Sc2TeSe2 [Immm] by r2SCAN => Fröhlich-model mass m* of valence-band holes 0.29 m_e, Fröhlich effective mass for electrons 0.55 m_e
calcium tantalum oxynitride [Pmc2₁, orthorhombic] by r2SCAN => Fröhlich-model mass m* of valence-band holes 2.0 m_e, Fröhlich effective mass for electrons 0.78 m_e
1T-HfS2 [P-3m1] by r2SCAN => Fröhlich-model mass m* of valence-band holes 1.2 m_e, Fröhlich effective mass for electrons 0.83 m_e
chalcopyrite In₀.₅Ga₀.₅P by r2SCAN => Fröhlich-model mass m* of valence-band holes 0.50 m_e, Fröhlich effective mass for electrons 0.10 m_e
Zn₂GeSiP₄ [I4̄, tetragonal] by r2SCAN => Fröhlich-model mass m* of valence-band holes 0.47 m_e, Fröhlich effective mass for electrons 0.56 m_e
NbO2 [P21/c] by r2SCAN => Fröhlich-model mass m* of valence-band holes 2.5 m_e, Fröhlich effective mass for electrons 0.68 m_e
zinc-blende indium phosphide by r2SCAN => Fröhlich-model mass m* of valence-band holes 0.46 m_e, Fröhlich effective mass for electrons 0.080 m_e
La3Cu3Sb4 [I-43d] by r2SCAN => Fröhlich-model mass m* of valence-band holes 0.92 m_e, Fröhlich effective mass for electrons 0.25 m_e
CdGeN2 [Pna21] by r2SCAN => Fröhlich-model mass m* of valence-band holes 2.1 m_e, Fröhlich effective mass for electrons 0.15 m_e
zinc-blende magnesium selenide by r2SCAN => Fröhlich-model mass m* of valence-band holes 1.5 m_e, Fröhlich effective mass for electrons 0.22 m_e
Ga2Te5 [I4/m] by r2SCAN => Fröhlich-model mass m* of valence-band holes 0.65 m_e, Fröhlich effective mass for electrons 0.20 m_e
Sr₂ZnS₃ [Pnma, orthorhombic] by r2SCAN => Fröhlich-model mass m* of valence-band holes 1.2 m_e, Fröhlich effective mass for electrons 0.50 m_e
ZnSnSbP [Cc, monoclinic] by r2SCAN => Fröhlich-model mass m* of valence-band holes 0.27 m_e, Fröhlich effective mass for electrons 0.055 m_e
Ag2ZnSnTe4 [I-4] by r2SCAN => Fröhlich-model mass m* of valence-band holes 0.24 m_e, Fröhlich effective mass for electrons 0.064 m_e
BaCu2O2 [I41/amd] by r2SCAN => Fröhlich-model mass m* of valence-band holes 1.6 m_e, Fröhlich effective mass for electrons 0.39 m_e
gallium(III) sulfide [Cm, monoclinic] by r2SCAN => Fröhlich-model mass m* of valence-band holes 2.3 m_e, Fröhlich effective mass for electrons 0.37 m_e
dolomite CaMg(CO3)2 [R-3] by r2SCAN => Fröhlich-model mass m* of valence-band holes 9.4 m_e, Fröhlich effective mass for electrons 1.9 m_e
SrAl₂Se₄ [Cccm, orthorhombic] by r2SCAN => Fröhlich-model mass m* of valence-band holes 0.89 m_e, Fröhlich effective mass for electrons 0.58 m_e
ordered Cd₀.₂₅Zn₀.₇₅Se [Amm2, orthorhombic] by r2SCAN => Fröhlich-model mass m* of valence-band holes 0.54 m_e, Fröhlich effective mass for electrons 0.12 m_e
Cd3ZnSe4 [P-43m] by r2SCAN => Fröhlich-model mass m* of valence-band holes 0.73 m_e, Fröhlich effective mass for electrons 0.10 m_e
half-Heusler TiPtSn [F-43m] by r2SCAN => Fröhlich-model mass m* of valence-band holes 1.4 m_e, Fröhlich effective mass for electrons 0.69 m_e
elpasolite Cs₂NaScF₆ by r2SCAN (remark: The zero-point shift is larger than 1.5 eV, far beyond any that we have tested, so it's doubtful) => Fröhlich-model mass m* of valence-band holes 17 m_e, Fröhlich effective mass for electrons 9.8 m_e
BaCu₂Te₂ [Pnma, orthorhombic] by r2SCAN => Fröhlich-model mass m* of valence-band holes 0.48 m_e, Fröhlich effective mass for electrons 0.71 m_e
hexagonal GaTe [P63/mmc] by r2SCAN => Fröhlich-model mass m* of valence-band holes 0.36 m_e, Fröhlich effective mass for electrons 0.27 m_e